interstitial H near the interface of Al2O3 on As-terminated GaAs(001), 7.3 Å into the GaAs from interface 2, the lower As-terminated (001) face of GaAs against Al2O3, bonded to 1 As + 1 Ga at charge +1, bonded to 1 Ga at charge -1 by HISS (remark: one site in one model; its depth differs with its charge; the same calculation in HSE06 missed its lab check) -> trap energy E_T − E_V for the +1/-1 transition, with respect to the GaAs valence band 1.07 eV